DFT results

CsFe2PdCl8 [C2/m] by r2SCAN+U+rVV10 -> m$_{e}$* along b 4.5 mₑ
monoclinic Pt$_{8}$Ga$_{2}$Sn [C2/m] by r²SCAN -> unscreened Drude plasma energy 4.19 eV, minimum unscreened ħω_p over polarizations 3.80 eV, energy of the lowest-lying plasmon 20.88 eV, plasmonic quality factor −ε$_{1}$/ε$_{2}$ at 633 nm 0.28, total solar absorptance of an opaque surface 38 %, fraction of daylight transmitted by a 10-nm-thick film 24 %
rhombohedral Sr$_{2}$MgAl$_{3}$ [R$\bar{3}$m] by r²SCAN -> volume-normalised absorption cross-section of a small spherical particle in water over 400–700 nm 22 μm²/μm³, volume-normalised absorption cross-section of a small spherical particle in water over 700–1350 nm 4.7 μm²/μm³
AuScTe2 [P21/c] by r2SCAN+rVV10 shifted to the HSE06 gap -> RI at 589 nm (vibration direction 23° from a) 3.90, n at 589 nm along the indicatrix axis 51° from the crystallographic c axis 4.40, index of refraction along b at a wavelength of 589 nm 4.98
hexagonal ErMn$_{6}$Sn$_{6}$ [P6/mmm] by r²SCAN -> partial DOS of Er 5d states at E$_{F}$ per eV and Er atom 0.55, partial DOS of Mn 3d states at E$_{F}$ per eV and Mn atom 0.66, partial DOS of Sn 5s states at E$_{F}$ per eV and Sn atom 0.024, partial DOS of Sn 5p states at E$_{F}$ per eV and Sn atom 0.26
tetragonal ErYO$_{2}$Br$_{2}$ [P4mm] by r2SCAN+rVV10 -> heat of formation -3.29 eV atom⁻¹
hexagonal SmCuPb [P6$_{3}$/mmc] by r²SCAN -> bandwidth of hyperbolic dispersion 0.01 eV, average interband dielectric loss factor ε″ over the 800–2500 nm band 29
CeRhSb [F-43m] by r2SCAN shifted to the HSE06 gap -> absorption coefficient at 589 nm from direct transitions 36 per μm, theoretical maximum power conversion efficiency of a 0.5 μm thick solar cell from direct absorption 27.2 %
orthorhombic BaSrH$_{2}$Se [Cmcm] by r²SCAN -> ΔE$_{hull}$ 39 meV/atom, atomization energy per atom 3.52 eV atom⁻¹, volumetric mass density 4.27 g/cc
monoclinic K$_{2}$ScNpS$_{4}$ [P2/m] by HSE06 -> calculated smallest direct band-gap energy E$_{g}$,dir 1.26 eV
Rb2KRhH6 [Fm-3m] by HSE06 -> calculated electronic band gap 4.45 eV
monoclinic Ti$_{8}$Mo$_{2}$Ir [C2/m] by r²SCAN -> mean Bader atomic volume of titanium 12.4 Å3, mean Bader atomic volume of molybdenum 24.3 Å3, mean Bader atomic volume of iridium 29.6 Å3
tetragonal Ti$_{3}$CuGa$_{2}$ [P4/mmm] by r²SCAN -> magnetic moment per atom 0.00 μB/atom
Ba2AuBi [Fm-3m] by r2SCAN+rVV10 -> volume 35.5 Å3/atom
monoclinic La$_{2}$IrSi [P2$_{1}$/m] by r²SCAN -> mean Bader charge on lanthanum atoms 1.32 e, mean Bader charge on iridium atoms -1.96 e, mean Bader charge on silicon atoms -0.67 e
monoclinic K$_{6}$Ge$_{2}$O$_{7}$ [P2$_{1}$/c] by r²SCAN -> O 2p orbital occupancy per atom 5.2, band center ε_2p − E$_{VBM}$ of occupied O states -1.19 eV
orthorhombic CaIrSb [Pnma] by r²SCAN -> elastic constant C$_{44}$ 56.8 GPa, elastic constant C$_{55}$ 29.9 GPa, elastic constant C$_{66}$ 28.8 GPa
CoF2 [P42/mnm] by r2SCAN+U -> electron DOS effective mass 23 mₑ, effective conduction band density of states (300 K) 2.7e+21 cm⁻³, energy distance to the next-lowest conduction band with the same spin orientation 0.92 eV, hole eff. mass 8.6 mₑ, hole density-of-states effective mass 22 mₑ, valence band effective density of states N$_{v}$ at room temperature 2.7e+21 cm⁻³
Ba2NiH4 [C2/c] by r²SCAN -> ΔE$_{hull}$ 39 meV/atom, atomization energy per atom 3.09 eV atom⁻¹, volumetric mass density 4.52 g/cc
monoclinic C$_{16}$H$_{14}$BrNO$_{4}$ [P2$_{1}$] by r2SCAN+rVV10 -> mean Bader atomic volume of carbon 9.0 Å3, mean Bader atomic volume of hydrogen 6.2 Å3, mean Bader atomic volume of oxygen 15.1 Å3, mean Bader atomic volume of nitrogen 10.3 Å3, mean Bader atomic volume of bromine 36.1 Å3
tetragonal Nb$_{2}$WO$_{6}$ [P4$_{2}$/mnm] by r2SCAN+U -> calculated smallest direct band-gap energy E$_{g}$,dir 0.47 eV, calculated E$_{g}$ (with SOC) 0.28 eV
Co2RhCl8 [C2/m] by HSE06 -> calculated electronic band gap 0.56 eV
La8BiSb5 [I-4] by r2SCAN+rVV10 -> heat of formation -1.30 eV atom⁻¹
trigonal BaSnGe [P3m1] by r2SCAN + SOC -> valence-band spin splitting 37 meV, conduction-band spin splitting 96 meV